Calculations on In₆WO₁₂ (space group R3̄, No. 148) (ion: O, by: vacancy, directions: 1) with r2SCAN (on a learned potential's structures, which DFT didn't relax again where its forces were small, with any size correction from that potential's own relaxations) (remark: here with no correction for the supercell's size) yield a migration barrier for O by vacancies along the easiest path of 0.99 eV. Calculations on Cu₃Mg₁₆O₁₉ (space group R3̄, No. 148) with r2SCAN+U (on a learned potential's structures, which DFT didn't relax again where its forces were small, with any size correction from that potential's own relaxations) (remark: here with no correction for the supercell's size) yield a migration barrier for O by vacancies along the easiest path of 2.65 eV.